Computed values

Calculations on CoAg in P4/nmm with MACE-MPA-0 (machine-learned potential) yield a GH of 39.75 GPa, a polycrystalline Young's modulus (Hill) of 106.3 GPa, a stiffness matrix element C11 of 180.9 GPa, a stiffness matrix element C12 of 56.70 GPa, a stiffness matrix element C13 of 94.65 GPa and a stiffness matrix element C33 of 127.1 GPa.
With PET-OMat-S (machine-learned potential), we obtain for Ni3Cu3Sn2 in Pmm2 a GH of 43.36 GPa, a polycrystalline Young's modulus (Hill) of 117.7 GPa, a polycrystalline Poisson's ratio ν (Hill average) of 0.357, a longitudinal wave speed cL in a polycrystal of 4.591 km/s, an aggregate shear-wave velocity VS of 2.167 km/s and an elastic-constant Debye temperature TD of 304.3 K.
Calculations on In2GaPAs2 in P3m1 with PBE yield a GH of 29.35 GPa, a polycrystalline Young's modulus (Hill) of 74.56 GPa, a stiffness matrix element C11 of 95.17 GPa, a stiffness matrix element C12 of 34.11 GPa, a stiffness matrix element C13 of 29.20 GPa and a stiffness matrix element C33 of 111.8 GPa.
Calculations on orthorhombic ZnSiO₃ in Ibam (started as C2/c) with SevenNet-0 (machine-learned potential) yield a GH of 28.80 GPa, a polycrystalline Young's modulus (Hill) of 79.46 GPa, a relative energy vs. the Ibam polymorph of 0.000 meV atom⁻¹, a polycrystalline Poisson's ratio ν (Hill average) of 0.379, a longitudinal wave speed cL in a polycrystal of 6.749 km/s and an aggregate shear-wave velocity VS of 2.976 km/s.
Calculations on tetragonal Ba₂NbPbO₆ in P4/mmm with MACE-MPA-0 (machine-learned potential) yield a GH of 55.64 GPa, a polycrystalline Young's modulus (Hill) of 142.8 GPa, a stiffness matrix element C11 of 220.8 GPa, a stiffness matrix element C12 of 63.88 GPa, a stiffness matrix element C13 of 58.65 GPa and a stiffness matrix element C33 of 186.8 GPa.